At the HSE06 hybrid DFT level, Zn substituting for Cu in Sr3Au4Cu2 (space group C2/m) (1 in 6) shows a density of states within about 0.4 eV of the Fermi level of 0.344 states/eV per atom.
According to DFT (PBEsol), CrIr₂Rh (space group #119) has a density of states within about 0.2 eV of the Fermi level of 0.912 states/eV per atom, a mean Fermi velocity of 4.386 10⁵ m/s, a spin polarisation near the Fermi level of 22.37 %, a shear modulus (Hill average) of 207.4 GPa, a Young's modulus (Hill average) of 512.8 GPa and an elastic constant C11 of 519.6 GPa.
According to DFT (PBEsol), a Vac_{C}× center (site 3 of 3) in Nb₂Ti₃C₅ (space group #166) (supercell of 40 atoms) has a density of states within about 0.4 eV of the Fermi level of 0.301 states/eV per atom.
According to DFT (PBEsol), the (112̄0) face of WSiC₂ (space group #160) (6.2 Å thick film) has an electron affinity of 4.71 eV.
At the r2SCAN+rVV10 level, Ta substituting for Ni in L12 PtNi3 (space group Pm-3m) (1 in 24) (remark: doubtful: it includes the strain energy of another functional's geometry) shows a substitution energy of -1.35 eV.
At the DFT (PBEsol) level, CsScS2 (space group R3m) shows a shear modulus (Hill average) of 28.92 GPa, a Young's modulus (Hill average) of 72.83 GPa, an elastic constant C11 of 87.33 GPa, an elastic constant C12 of 30.63 GPa and an elastic constant C13 of 26.21 GPa.
At the HSE06 hybrid DFT level, Hg substituting for Ag in Rb3KAg2P2 (space group Pm) (1 in 8) shows a calculated widest gap near the Fermi level of 1.517 eV and a calculated gap between filled and empty levels of 0.000 eV.
At the r2SCAN meta-GGA level, Pd₆Au₅Al (space group #71) shows a density of states within about 0.4 eV of the Fermi level of 0.351 states/eV per atom.
According to r2SCAN meta-GGA, the (101̄0) face of ZrIrP (space group #189) (22.1 Å thick film) has a density of states within about 0.2 eV of the Fermi level of 0.493 states/eV per atom.
At the mBEEF level, the (010) face of WCoPt (space group #44) (9.2 Å thick film) shows a work function of 4.84 eV.
At the r2SCAN meta-GGA level, a sheet of TiS2 (space group C2/m) (3 layers) shows an electron affinity of 5.89 eV.
At the PBEsol+DMFT level, a Co_{Zn} center in sphalerite (zinc sulfide) (dopant: Co, 6.25%) shows a largest lasting moment of a d shell in the paramagnet of 2.815 μB and a largest instantaneous moment of a d shell of 2.854 μB.
According to HSE06 hybrid DFT, the (110) face of TaCu₂Al (space group #99) (9.9 Å thick film) (remark: doubtful: it includes the strain energy of another functional's geometry) has a surface energy of 2.04 J/m2.
According to DFT (PBEsol), the (010) face of Ni₃Cu₇ (space group #12) (3.5 Å thick film) has a density of states within about 0.2 eV of the Fermi level of 1.092 states/eV per atom.
At the HISS level, Co₂Si (dicobalt silicide) (space group #62) shows a density of states within about 0.4 eV of the Fermi level of 0.161 states/eV per atom, a spin polarisation near the Fermi level of 30.58 % and a largest spin moment on one atom of 1.564 μB.
According to HSE06 hybrid DFT, MnN (manganese mononitride) (space group #87) has a density of states within about 0.2 eV of the Fermi level of 0.169 states/eV per atom.